Computed values

Formula	Symmetry	Case	Method	Remark	Result
cubic AlSb (aluminium antimonide)	F$\bar{4}$3m	Nb$_{\mathrm{Al}}$ center	r2SCAN+rVV10	the spin is unsure	unpaired electron count at charge +1 1; unpaired electron count at charge 0 2; unpaired electron count at charge -1 3; unpaired electron count at charge -2 2; Nb local moment for q = +1 (PAW sphere) 0.82 Bohr magnetons; Nb local moment for q = 0 (PAW sphere) 1.42 Bohr magnetons
(101)-oriented alpha-cristobalite SiO$_2$ with a silanol number of 4.9 OH/nm2 (all single silanols)	-	reaction O-BF2* + H2O → O-BF(OH)* + HF (co-reactant's ligand exchange; following O-H* + BF3 → O-BF2* + HF; the grafted B is bonded to one O of the surface), 1.63 nm² cell	r2SCAN+rVV10	-	final length of the B-O bond formed in the reaction 1.36 Å; final length of the H-O bond formed in the reaction 0.96 Å